Simulation summary

According to HSE06, La2Te2HF (No. 187) has a computed smallest direct gap of 2.439 eV, a shear modulus (Hill average) of 43.00 GPa, a Young's modulus (Hill average) of 106.6 GPa, an elastic constant C11 of 127.9 GPa, an elastic constant C12 of 48.16 GPa and an elastic constant C13 of 37.37 GPa. At the GW (G0W0 from r2SCAN) level, zinc fluorotitanate (ZnTiF6) (No. 225) (remark: doubtful: the step to a band edge, which was taken from another method's bands, may not hold here) shows a computed smallest direct gap of 8.653 eV. According to r2SCAN, NaCl-type barium monoxide (shear strain of +4.5% between the [001] and [110] directions) has a computed smallest direct gap of 2.371 eV. When unstrained BaO (NaCl type, Fm-3m) is measured, the smallest direct gap is 3.98 eV (single crystal, 2 K, direct gap at X point). At the WC level, Al2GeS (No. 122) (P = 4 GPa) shows a computed smallest direct gap of 1.398 eV.